Calculations on KSmO2 (R-3m) with r2SCAN yield a volume of 17.1 Å³ per atom.

With r2SCAN, we obtain for RbSeO2F (P31) (no spin) a volume of 18.1 Å³ per atom.

With r2SCAN, we obtain for KCu2GaS3 (Ama2) a volume of 20.4 Å³ per atom.

With r2SCAN, we obtain for ordered Hg0.5Cd0.5TiO3 (Pmn21) a volume of 11.2 Å³ per atom.

Calculations on Ta2NbMoAs4 (Pmm2) with rev-vdW-DF2 yield a volume of 17.1 Å³ per atom.

Calculations on LaOBr2 (C2/m) with r2SCAN+rVV10 yield a volume of 24.2 Å³ per atom.

Calculations on Mo2B3 (P63/mmc) with r2SCAN yield a volume of 10.2 Å³ per atom.

With r2SCAN, we obtain for Cs2NbO3F (Cm) a volume of 18.8 Å³ per atom.